{"formula": "a single Mn adatom on Nb(110)", "xc": "r2SCAN+rVV10", "distance to the nearest Nb atom (at its lowest site) [Å]": 2.67, "height above the clean surface's outermost atom (at its lowest site) [Å]": 2.03, "Bader charge (at its lowest site) [e]": -0.04, "magnitude of its Hirshfeld spin moment (at its lowest site) [μB]": 4.29}